Formula & Space group & Case & Theory & Remark & Result \\
\hline
F8 In1 Pd2 & C2/m & under uniaxial strain of -1% in the [010] direction & HISS & - & V/N 14 Å^3/atom \\
Ir1 Mn1 Ni1 V1 & Pmmm & under uniaxial strain of +2% in the [100] direction & r2SCAN & doubtful & maximum first-shell Ir–neighbour separation r_max 2.663 Å; average transverse strain -0.685 % \\
nickel diselenide & P3̄m1 & - & TASK & - & D(E) averaged from about 0.4 eV below to about 0.4 eV above EF 0.457 states/eV per atom \\
Ga3 Gd1 O6 & R3 & under uniaxial strain of -1.2% in the [0001] direction & LDA+U & - & max. atomic spin moment ms 6.861 Bohr magnetons \\
Hg4 S1 Te3 & P3m1 & - & HSE06 & - & E_f -0.2 eV/atom \\
In1 S5 Sc1 Te1 & P1 & - & LDA & doubtful: it includes the strain energy of another functional's geometry & E_f -0.7 eV/atom \\
Ag3HfF7 & Cm & - & PBEsol & without LO-TO splitting & maximum zone-center phonon frequency (no LO-TO splitting) 546 cm^-1 \\
N1 Ni1 S1 Y1 & R3̄m & - & MVS & - & D(E) averaged from about 0.2 eV below to about 0.2 eV above EF 0.536 states/eV per atom \\
In4AlN2Sb3 & R3m & - & HISS & - & calculated VBM–CBM gap 0.0 eV \\
BeZnTe2 & Pmc21 & - & WC & - & mh* (harmonic average over directions) 0.310 m_e \\
Hf1 S2 Se2 Sn1 & Pm & - & rev-vdW-DF2 & without LO-TO splitting & maximum zone-center phonon frequency (no LO-TO splitting) 305 cm^-1 \\
Ba2 Mg1 O3 & Immm & - & r²SCAN+D4 & - & E_f -2.6 eV/atom \\